{"formula": "a-InZnO (In:Zn = 1:3)", "case": "Zn atom (bonded to 4 O; 3.93 Å from the defect) at an O vacancy holding one H (charge +1; as H on metal; the missing O was bonded to 3 In and 1 Zn; nearest metals Zn at 2.0 Å, In at 2.1 Å, In at 2.2 Å, In at 2.7 Å and Zn at 2.8 Å)", "xc": "HSE06 on r²SCAN geometries", "remark": "such values missed their lab check; a learned potential made the glass", "⁶⁷Zn quadrupole coupling C_Q (eQV_zz/h) [MHz]": -25.4}